Calculated properties

HSE06 predicts that wurtzite GaN containing 4.17 at.% scandium relative to total cations (zero pressure, one Ga46Sc2N48 SQS) (remark: not checked against measurements) has an electromechanical coupling factor kt² of 2.0 %.
HSE06 ΔSCF on r²SCAN geometries predicts that an O atom (neighbours Zn at 1.92 Å (which has 4 O), Zn at 2.02 Å (4 O), In at 2.13 Å (6 O), Zn at 2.45 Å (5 O); 2.28 Å from the defect) at an O vacancy (charge 0; the missing O was bonded to 1 In and 3 Zn; nearest metals In at 1.5 Å, Zn at 1.7 Å, Zn at 2.4 Å, Zn at 2.4 Å and In at 3.4 Å) in a-In-Zn-O (cation ratio In:Zn = 1:1) (remark: not checked against measurements; a learned potential made the glass) has a ΔBE(O 1s) relative to the O mean in the defect-free film of -0.48 eV.
r²SCAN+rVV10 gives Ca and Hf co-doped wurtzite AlN (8.33% and 8.33% of cation sites, respectively) ((0001) growth plane, +3% biaxial strain, disorder represented by a single quasi-random Al40Ca4Hf4N48 supercell) an average effective coordination number of N of 3.7 and an average bond distance of N to its bonded neighbors of 1.943 angstrom.
RPBE gives NiAs-type CuSn (P63/mmc) (remark: not checked against measurements) a square of the intraband plasma energy along the a axis of 67.3 eV² and a cc component of the squared intraband plasma frequency, (ħω_p,cc)² of 53.4 eV².
B2GP-PLYP-D3(BJ)//ωB97X-D3(BJ) gives the Rh(CO)2 + F⁻ channel of DEA to gaseous RhF(CO)2 (remark: not checked against measurements) a thermodynamic threshold (T = 0 K) of 0.98 eV.
rev-vdW-DF2 predicts that PO adsorbed on the Al/Ni termination of NiAl(110) (remark: this method missed its lab check) has a formation energy referenced to gas-phase H2O, PH3 and H2 of -1.01 eV.
RPBE//r²SCAN+rVV10 gives the etch step SOCl2(g) → Cl (on 1 Hf) + SOCl (on 1 Hf and 1 O) (SOCl2 breaking its S-Cl bond) on bare a-HfO2 slab (lateral cell area of 1.19 nm²) (remark: not checked against measurements; one patch of a glass that a learned potential made) a ΔE‡ relative to the adsorbed state of 0.49 eV, an energy of the transition state relative to the isolated reactants of 0.13 eV and an Ea,rev of 1.20 eV.
B2GP-PLYP-D3(BJ)//ωB97X-D3(BJ) predicts that the SbF2 + H⁻ channel of DEA to gaseous SbHF2 (remark: not checked against measurements) has a thermodynamic threshold (T = 0 K) of 2.10 eV.
PBEsol gives the band of the antisymmetric Si-C stretch of CH3 bonded to Si (mixed with the rock of CH3 bonded to Si; skeletal bend at Si bonded to two C, N and O; one mode per cell) at the reacting site before the step O-H* + O-SiMe2(NMe2)* → (O)2SiMe2* + HNMe2 (earlier: SiMe2(NMe2)2 binds at O-H and loses NMe2 as HNMe2) on amorphous SiO2 slab bearing 4.1 OH per square nanometer of surface (lateral cell size 1.5 nm²) (remark: not checked against measurements; one small patch, and a learned potential made the glass; rough, from few k-points) an IR band intensity per simulation cell (sum over both field directions parallel to the surface) of 250 km/mol.
PBEsol predicts that randomly placed Al vacancies in RhAl (Pm-3m) (11.8 per 100 lattice sites, or 24% of the Al sites) has a root-mean-square displacement of atoms from their ideal lattice positions of 0.09 angstrom and a largest principal strain against the perfect crystal at equal volume (in any cell, uncertain by up to 2 points) of 0.4 %.
transition-state theory on rev-vdW-DF2//r²SCAN+rVV10 predicts that the reaction MoO2Cl2 → MoOCl2* + O* at a full inhibitor layer of pyridine (bound by pyridine → C5H4N* + ½ H2; 4.7 per nm²) on clean tungsten (110) surface (surface cell area 1.48 nm², p = 10 Pa) (remark: not checked against measurements; from a constrained structure, not a true saddle; the inhibitors move aside, over an unknown barrier; the rate leaves out the wait in a deeper state, so may be far too fast; the top may be a constrained point on the way into the layer; with estimated vibrations) has a base-10 logarithm of the reverse rate coefficient in s⁻¹ at 400 °C of 6.0.
transition-state theory on PBE0-D3(BJ) with Lindemann falloff predicts that the gas-phase reaction Si(CH3)3(N(CH3)2) → SiH(CH3)3 + CH3NCH2 (remark: the same calculation in ωB97M-V missed its lab check on main-group rates) has a log10 of the rate constant in s⁻¹ at 300 °C in 100 Pa of N2 of -17.4.